First-principles data

[r²SCAN+rVV10, for the best-conducting or the mean polarisation] Nd4ZnTe3 in Cmmm (remark: above a zero of ε1 at 0.95 eV that is too damped to count): lowest plasmon energy (best-conducting or mean polarization) = 14.33 eV
[r2SCAN] Ru3Al2B2 in Cmmm: B0 = 252 GPa
[r2SCAN] SrRh2B2 in I4/mmm: net magnetization = 0.00 μ_B/atom
[phonons alone in r²SCAN, at 300 K] ScNi3Zn9 in C2/m: electronic mean free path ℓ at room temperature from r²SCAN, with any spin–orbit coupling correction included = 7.9 nm, phonon contribution to the electrical resistivity at room temperature = 20.16 uOhm cm